CH₂CHCHC(ads) → CHCHCHC(ads) + H(ads) on the Rh(111) surface was studied in r2SCAN+rVV10//rev-vdW-DF2 (remark: not checked against measurements; the slab's lower magnetic state isn't used), where its energy of reaction with all species adsorbed separately equals -0.11 eV.

MoO₂Br₂_ads + H_ads → MoO₂Br_ads + HBr_ads on the Si termination of hexagonal MoSi₂(101̄1) was studied in r2SCAN+rVV10//rev-vdW-DF2 (remark: this method puts whole depositions too far uphill), where its energy of reaction with all species adsorbed separately equals 1.31 eV.

Within optB88-vdW//r2SCAN+rVV10, the reaction O-H* + B2H6 → O-BH2* + BH3* + H2 (with further changes of bonds) on methylated amorphous SiO2 (a model of SiOCH), with 2.8 Si-CH3 and 1.4 OH per nm² (1.45 nm² cell) (remark: not checked against measurements; one patch of a glass that a learned potential made; other bonds change too; the slab may have a lower form) is found to have an E(adsorbed products) − E(separated reactants) of -0.17 eV, a reaction energy from the separated reactants to the separated products of 0.08 eV and a desorption energy of the gaseous by-product of 0.24 eV.

Within rev-vdW-DF2, the reaction Al(CH3CH(CH2)CH3)(Cp)* → Al(Cp)* + CH3CH(CH2)CH3* on Al-terminated RuAl(100) (remark: this method puts whole depositions too far uphill) is found to have an energy of reaction with all species adsorbed separately of 0.47 eV.

the elementary step *SiIN(C(CH₃)(NCH(CH₃)₂))(CH(CH₃)₂) → *iPr-amd + *SiI on δ-Ni₂Si(100) (Ni-terminated, axes b < a < c) (iPr-amd: N,N'-diisopropylacetamidinate) was studied in rev-vdW-DF2 (remark: not checked against measurements; a bond is so stretched that an adsorbate may be little more than its pieces), where its energy of reaction with all species adsorbed separately equals 0.01 eV.

Within optB88-vdW//rev-vdW-DF2, the reaction CH3CO* → CH3C* + O* on Ru(10-15) (remark: not checked against measurements) is found to have an energy of reaction with all species adsorbed separately of -0.87 eV.

The reaction N-H* + Si3H8 → N-SiH2(SiH3)* + SiH4 on amorphous Si₃N₄ with 4.3×10¹⁴ cm⁻² NH₂ and 4.3×10¹⁴ cm⁻² NH (1.16 nm² cell) was studied in optB88-vdW//r2SCAN+rVV10 (remark: not checked against measurements; its edge-sharing tetrahedra may be unusually reactive; one patch of a glass that a learned potential made; other bonds change too; the slab has a lower form), where its E(adsorbed products) − E(separated reactants) equals -1.24 eV, its reaction energy from the separated reactants to the separated products equals -0.85 eV and its desorption energy of the gaseous by-product equals 0.39 eV.

Within RPBE//rev-vdW-DF2, the reaction Mo((CH3)3CN)2* → Mo(CH3C(CH2)(CH3)N)((CH3)3CN)* + H* on Mo(321) (remark: this method puts whole depositions too far uphill) is found to have an energy of reaction with all species adsorbed separately of -0.99 eV.

Within rev-vdW-DF2, the cleavage of cyclo[CH(SiCl₂)CHCHCHCH]* to give C5H5* and SiCl₂* over Si-terminated PtSi(011) (unit cell with b < a < c) (remark: not checked against measurements) is found to have an energy of reaction with all species adsorbed separately of 0.64 eV.

Within r2SCAN+rVV10//rev-vdW-DF2, the reaction Mo(NH3)(Cp)* → Mo(Cp)* + NH3* on Mo/N-terminated β-Mo2N(001) (remark: this method puts whole depositions too far uphill; the program warned about an electronic state) is found to have an energy of reaction with all species adsorbed separately of -0.77 eV.

the splitting of COOH* into CO* and OH* on the Mo₃Si(110) surface with silicon as the outermost layer was studied in r2SCAN+rVV10//rev-vdW-DF2 (remark: not checked against measurements), where its energy of reaction with all species adsorbed separately equals -1.11 eV.

the formation of SiBr₂* and an adsorbed bromine atom from SiBr₃* on silicon-terminated C49-type TiSi₂(021) (Miller indices for a < c < b) was studied in rev-vdW-DF2 (remark: not checked against measurements), where its energy of reaction with all species adsorbed separately equals -0.76 eV.

The reaction O-H* + AsH3 → O-AsH2* + H2 on a-HfO₂ slab with 6.7 surface OH per nm² (1.19 nm² cell) was studied in ωB97M-V//r2SCAN+rVV10 (remark: not checked against measurements; one patch of a glass that a learned potential made), where its E(adsorbed products) − E(separated reactants) equals 0.34 eV, its reaction energy from the separated reactants to the separated products equals 0.46 eV and its desorption energy of the gaseous by-product equals 0.12 eV.

Within rev-vdW-DF2//r2SCAN+rVV10, the reaction CoCp(CO)2 → Co(C5H5)(CO)* + CO* (dissociative adsorption) on bare Ir(111) surface (1.02 nm² cell) (remark: not checked against measurements) is found to have a reaction energy ΔE, separated reactants → product, at the most favorable site found of -3.17 eV.

The reaction MoO2Cl2 → MoO2Cl* + Cl* at a full inhibitor layer of benzenethiol (bound by PhSH → C6H5S* + ½ H2; 2.8 per nm²) on TiN (100), bare (1.78 nm² cell) was studied in r2SCAN+rVV10 (remark: not checked against measurements; the inhibitors move aside, over an unknown barrier), where its E(adsorbed products) − E(separated reactants) equals -2.56 eV.

the reaction Al(C₂H₅)₂F* → Al(C₂H₅)F* + C₂H₅* on Al-terminated γ-TiAl(110) was studied in RPBE//rev-vdW-DF2 (remark: this method puts whole depositions too far uphill), where its energy of reaction with all species adsorbed separately equals -0.18 eV.

the reaction CH2NH2* → CH2NH* + H* on Al/Co-terminated CoAl(110) was studied in r2SCAN+rVV10//rev-vdW-DF2 (remark: not checked against measurements; the slab's lower magnetic state isn't used), where its energy of reaction with all species adsorbed separately equals -0.98 eV.

SiH₃Cl(ads) → SiH₃(ads) + Cl(ads) on the Cu(111) surface was studied in rev-vdW-DF2 (remark: not checked against measurements), where its energy of reaction with all species adsorbed separately equals -0.50 eV.

Within r2SCAN+rVV10, the reaction Ga (adatom) + Al (top layer) → Ga (top layer) + Al (adatom) (an adatom's exchange into the top layer) on clean AlAs(110) (1.36 nm² cell) (remark: not checked against measurements) is found to have a reaction energy (negative = exothermic) of 0.64 eV.

Within optB88-vdW//rev-vdW-DF2, loss of one H atom from adsorbed COH to the surface, forming CO* and H*, on Al-terminated Al₃Ta(110) (remark: not checked against measurements) is found to have an energy of reaction with all species adsorbed separately of -0.56 eV.

the reaction SiHCl* → SiH* + Cl* on Si-terminated CoSi2(111) was studied in r2SCAN+rVV10//rev-vdW-DF2 (remark: not checked against measurements), where its energy of reaction with all species adsorbed separately equals -0.20 eV.

CH₃CH₂OH(ads) → CH₂CH₂OH(ads) + H(ads) on the W(110) surface was studied in r2SCAN+rVV10//rev-vdW-DF2 (remark: not checked against measurements), where its energy of reaction with all species adsorbed separately equals -0.78 eV.

Within r2SCAN+rVV10, the etch step *NbCl4 + *Cl → NbCl5(g) (the Nb is an adatom, and takes Cl from the terrace) on Nb(110) + 0.8 Cl nm⁻² (terrace) (1.23 nm² cell) (remark: not checked against measurements; its electronic state is in doubt) is found to have an energy of reaction forming the adsorbed product, lowest-energy structure found of 0.76 eV and a product desorption energy from the most stable adsorption geometry found of 6.92 eV.

Within RPBE//rev-vdW-DF2, the reaction CH2NH* → CHNH* + H* on Si-terminated MnP-type RhSi(011) (axes b < a < c) (remark: not checked against measurements) is found to have an energy of reaction with all species adsorbed separately of 0.11 eV.